Calculated properties

1. SnSe [P21/m]: r2SCAN+rVV10 a 4.416 Å, b-axis lattice constant 4.165 Å, c lattice constant 6.165 Å, ρ 6.118 g/cm³, mean NN distance 2.754 Å, angle β between the conventional lattice vectors a and c 108.8 ° [experimental value: SnSe (Pnma): density 6.17 g/cm³ (273 K)]
2. In₆AsSb₅ [No. 2], Sb-site S (site 3 of 3), 1-in-10 replacement: DFT-PBEsol density of electronic states g(E) within roughly 0.4 eV on either side of the Fermi level 0.506 states/eV per atom
3. (010)-oriented IrSiTe surface [No. 14], 9.4 Å thick film: DFT (LDA) (remark: doubtful: it includes the strain energy of another functional's geometry) surface energy σ 1.6 J/m²
4. In2SnO5 [Cmcm], (001) surface, 10.5 Å film: SG4 ionization potential (IP) 6.4 eV